First-principles data

PET-OMat-S (machine-learned potential) gives Eu$_{4}$HgSnS$_{6}$ (space group No. 164) a lowest optical phonon at the zone centre (negative if imaginary) of 18.74 cm⁻¹. DFT (PBE) gives RbAgCl2 (space group P-3m1) a lowest optical phonon at the zone centre (negative if imaginary) of 37.10 cm⁻¹. AM05 gives ordered Cd$_{0.75}$Zn$_{0.25}$Se (space group No. 65) a lowest optical phonon at the zone centre (negative if imaginary) of -69.15 cm⁻¹. DFT (r2SCAN) predicts that HfTaN$_{2}$ (space group No. 187) (+1.5% [0001] uniaxial strain) has a lowest optical phonon at the zone centre (negative if imaginary) of 106.2 cm⁻¹. DFT (PBEsol) gives 3C-SiC (space group F-43m) (+1.5% biaxial strain in the (001) plane) a lowest optical phonon at the zone centre (negative if imaginary) of 766.4 cm⁻¹. GFN1-xTB (tight binding) gives TiPtSe4 (space group P-3m1) a lowest optical phonon at the zone centre (negative if imaginary) of -78.71 cm⁻¹. DFT (PBEsol) gives Hf$_{3}$GeO$_{8}$ (space group No. 65) a lowest optical phonon at the zone centre (negative if imaginary) of 76.93 cm⁻¹. Stillinger-Weber (force field) predicts that ZnHgSTe (space group No. 156) has a lowest optical phonon at the zone centre (negative if imaginary) of 60.00 cm⁻¹. rev-vdW-DF2 predicts that Hf3S4Se2 (space group P-3m1) has a lowest optical phonon at the zone centre (negative if imaginary) of -25.86 cm⁻¹. PET-MAD-S 1.6 (machine-learned potential) predicts that ordered HgS$_{0.5}$Se$_{0.5}$ (space group No. 115) (lattice fixed to that of Cd$_{2}$SSe) has a lowest optical phonon at the zone centre (negative if imaginary) of 22.79 cm⁻¹. Measurements on Ga0.25Al0.75As (alloy, F-43m) find a refractive index of 3.027 (film, at 1550 nm, m-line grating coupling). r2SCAN+D3(BJ)-ATM predicts that ordered Ga$_{0.25}$Al$_{0.75}$As (space group No. 38) has a lowest optical phonon at the zone centre (negative if imaginary) of 69.20 cm⁻¹, a mean electronic relative permittivity of 8.903 and a long-wavelength refractive index (mean over directions) of 2.984. DFT (PBE) gives red copper oxide (Cu$_{2}$O) (space group No. 224) a lowest optical phonon at the zone centre (negative if imaginary) of 36.79 cm⁻¹. DFT (r2SCAN) gives HfSi$_{7}$C$_{8}$ (space group No. 6) a lowest optical phonon at the zone centre (negative if imaginary) of 97.77 cm⁻¹, a mean electronic relative permittivity of 7.730 and a long-wavelength refractive index (mean over directions) of 2.780. DFT-LDA gives a 2D sheet of MoReS$_{4}$ (both in-plane lattice constants changed by +3%) a lowest optical phonon at the zone centre (negative if imaginary) of 118.3 cm⁻¹. GFN1-xTB (tight binding) predicts that graphite (carbon) (space group No. 194) (-2.4% (0001) biaxial strain) has a lowest optical phonon at the zone centre (negative if imaginary) of 20.81 cm⁻¹. DFT (PBE) predicts that CsCl-type LaZn (space group No. 221) (-3% (111) biaxial strain) has a lowest optical phonon at the zone centre (negative if imaginary) of 107.0 cm⁻¹. DFT (PBEsol) predicts that Heusler LuCu$_{2}$In (space group No. 225) has a lowest optical phonon at the zone centre (negative if imaginary) of 123.9 cm⁻¹. PET-OMat-S (machine-learned potential) gives CdPbSeTe (space group No. 156) a lowest optical phonon at the zone centre (negative if imaginary) of 14.45 cm⁻¹. DFT (PBE) predicts that hcp palladium has a lowest optical phonon at the zone centre (negative if imaginary) of 68.42 cm⁻¹. DFT (PBE) gives CdZn2Te3 (space group P3m1) (+2% uniaxial strain along [1-100]) a lowest optical phonon at the zone centre (negative if imaginary) of 30.91 cm⁻¹. r2SCAN+D3(BJ) predicts that In$_{3}$GaSe$_{3}$S (space group No. 156) (under an applied pressure of 2 GPa) has a lowest optical phonon at the zone centre (negative if imaginary) of 24.20 cm⁻¹. DFT (PBE) gives cubic indium mononitride (+1% (111) biaxial strain) a lowest optical phonon at the zone centre (negative if imaginary) of 425.3 cm⁻¹. DFT-LDA gives cubic antiperovskite lithium oxide chloride a lowest optical phonon at the zone centre (negative if imaginary) of 158.4 cm⁻¹. DFT (PBEsol) gives ordered Sn$_{0.5}$Ge$_{0.5}$O$_{2}$ (space group No. 13) (-2.4% (100) biaxial strain) a lowest optical phonon at the zone centre (negative if imaginary) of 151.3 cm⁻¹, a mean electronic relative permittivity of 4.632 and a long-wavelength refractive index (mean over directions) of 2.152.